formula, space group, method, result, measured
MnRh3Zr4, P4/mmm, r2SCAN, formation energy -0.62 eV per atom, -
Sr4Te3S, P2/c, HSE06, theoretical least direct gap 2.46 eV; theoretical band gap with spin-orbit coupling 2.21 eV; theoretical least direct gap with spin-orbit coupling 2.21 eV, -
CuGa, C2/m, r2SCAN, resistivity times mean free path along worst axis 11.4 ×10⁻¹⁶ Ω m², -
β-Zn3(PO4)2, P21/c, r²SCAN shifted to the HSE06 gap, onset of direct absorption at 1 per μm 6.46 eV; theoretical onset above band gap 0.95 eV; onset of direct absorption at 10 per μm 7.28 eV; direct absorption at 589 nm 0.00 per μm; efficiency of an ideal solar cell 0.5 μm thick by direct absorption 0.0 %, -
Al4Au3Cu4, I4/mmm, r2SCAN, mean Bader basin volume (Cu) 14.4 Å³; mean Bader basin volume (Au) 23.4 Å³; mean Bader basin volume (Al) 6.9 Å³, -
BaIn4PdPt2, R-3m, r2SCAN, interband ε2 (0.5 eV) 51; interband ε2 (0.75 eV) 52; interband ε2 (1 eV) 30; interband ε2 (1.25 eV) 25; interband ε2 (1.5 eV) 19; interband ε2 (2 eV) 9.9, -
AgPSi, R3m, r2SCAN, bulk modulus 74 GPa, -
Sc2Ni2Sn, Immm, r2SCAN, colour CIELAB (L*) 77; colour CIELAB (a*) -1; colour CIELAB (b*) 2; colour CIELAB (C*) 2, -
Si4ThY2, Immm, r2SCAN, states at Fermi level with spin-orbit coupling 0.36 per eV per atom, -
B2Fe2Tm, I4/mmm, r2SCAN, nearest neighbours (B–B) 2.07 Å; nearest neighbours (Fe–B) 2.17 Å; nearest neighbours (Tm–B) 2.65 Å, -
CaZrO3 (calcium zirconium trioxide), I4/mcm, r2SCAN, gap slope with pressure 5.7 meV/GPa; theoretical gap slope with log volume -0.90 eV; theoretical least direct gap slope with log volume -1.06 eV; hydrostatic bulk modulus 159 GPa, CaZrO3 (Pnma): bulk modulus 154 GPa
FrInTe, Cmcm, r²SCAN+rVV10, absorption of a small sphere in water (400 to 700 nm) 6.2 μm²/μm³; absorption of a small sphere in water (700 to 1350 nm) 8.4 μm²/μm³, -